Simulation summary

1. LaGaSb2 (space group C222_1), (110) surface plane, 4.3 Å thick film: DFT (PBEsol) avg. NN distance rNN 2.761 Å, z_max − z_min of the slab's atomic positions 4.519 Å, minimum distance between any two atoms 2.495 Å
2. AgPdMn2As2 (space group P-4m2), (001) surface plane, 13.0 Å thick film: DFT (PBEsol) (remark: not the ground state) avg. NN distance rNN 2.644 Å, z_max − z_min of the slab's atomic positions 10.70 Å, minimum distance between any two atoms 2.505 Å
3. Cs2SnI6 (space group Fm-3m), (111) surface, 20.0 Å film: DFT (PBEsol) avg. NN distance rNN 3.119 Å, z_max − z_min of the slab's atomic positions 16.64 Å, minimum distance between any two atoms 2.856 Å
4. NbN, (11-20)-oriented film, thickness ≈ 9 Å, Al substituted for the outermost Nb: DFT-LDA avg. NN distance rNN 2.077 Å, height difference Δz between the highest and lowest atoms 6.976 Å, shortest interatomic distance between a substituted site and the remainder of the film 1.945 Å
5. ordered AlP0.6As0.4 (space group R3m), (11-20) surface plane, 3.9 Å thick film: DFT (PBEsol) avg. NN distance rNN 2.323 Å, z_max − z_min of the slab's atomic positions 2.582 Å, minimum distance between any two atoms 2.295 Å
6. TiPtSi2 (space group Pmn2_1), (100) surface plane, 6.1 Å thick film: DFT (PBE) avg. NN distance rNN 2.505 Å, z_max − z_min of the slab's atomic positions 4.313 Å, minimum distance between any two atoms 2.435 Å
7. InGaTe5 (space group I-4), (100) surface plane, 11.9 Å thick film: DFT (PBEsol) avg. NN distance rNN 2.692 Å, z_max − z_min of the slab's atomic positions 10.78 Å, minimum distance between any two atoms 2.582 Å
8. In4NP2As (space group R3m), (11-20) surface plane, 10.2 Å thick film: DFT (PBE) avg. NN distance rNN 2.420 Å, z_max − z_min of the slab's atomic positions 9.161 Å, minimum distance between any two atoms 2.091 Å